First-principles data

PET-MAD (a learned potential, grain ang: 16, relaxed ang: 11) predicts that the Mo Σ5(210) grain boundary with substitutional S at the tight site has an average segregation energy per defect of -2.03 eV, a grain-boundary energy γGB of 0.48 J m⁻² and a grain-boundary free volume of 0.873 Å.
r2SCAN predicts that P for Si in the film (site 6, with 9 Ti as neighbours) at a contact of amorphous Ti0.62(Si,Ge)0.38 on Si0.5Ge0.5, sample 1 has an added volume ΔV from the dopant of -0.651 Å^3, an energy retained once the dopant has been removed of 0.00 eV and a magnitude of the residual volume change ΔV_res after dopant removal of 0.037 Å^3.
the mean of r2SCAN and BEEF-vdW gives chemisorbed oxygen on Nb(110) dosed at 350 K with 3 L of O2 a differential O adsorption energy at the final coverage of -4.75 eV and an average E_ads of O of -4.79 eV.
LDA (SIESTA, on a learned potential's structure, single-ζ) gives a Σ17(223) copper grain boundary with oxygen segregated to interstitial site 1 a specific resistance of 0.475 fΩ m².
r2SCAN (our DFT code, on VASP's structure) gives a substitutional gallium dopant at the a-Ti0.50(Si,Ge)0.50-on-Si0.5Ge0.5 contact (wide sample 6, atomic layer 2, Si site 3, neighbouring atoms: 2 Ge and 2 Si) a ΔE_seg (bulk reference) of -0.26 eV and a ΦBn shift of 0.182 eV.
r2SCAN predicts that the (110) twist grain boundary (Σ = 3) of Cu with a solute C atom in place of the tight-site Cu atom has an average segregation energy per defect of -0.69 eV, a grain-boundary energy γGB of 0.41 J m⁻², a grain-boundary free volume of 0.444 Å and a specific resistance of 0.507 fΩ m².
r2SCAN (our DFT code, on a learned potential's structure, mesh ang: 45) predicts that a Σ7(123) grain boundary in Mo has a grain-boundary energy γGB of 2.09 J m⁻².
r2SCAN (VASP, unrelaxed, k points: 2, spin orbit: False) predicts that silicon contacted by amorphous Mo0.33Si0.67 (sample 2) with Sn in place of Si at site 1 of plane 4 (4 neighboring Si atoms) has a ΔE_seg (bulk reference) of 0 eV and a ΦBn shift of -0.009 eV.